Simulation summary

Calculations on the etch step (*Si)3SiBr + Br(g) → (*Si)2SiBr2 + *Si• (Br• breaking the Si-Si back bond) on Si(111) capped by a monolayer of H, one on each topmost Si (1.15 nm² cell) with RPBE//r²SCAN+rVV10 (remark: not checked against measurements; without the halogen atom's spin-orbit coupling) yield an adsorption energy of the unreacted molecule (negative = exothermic) of -0.28 eV.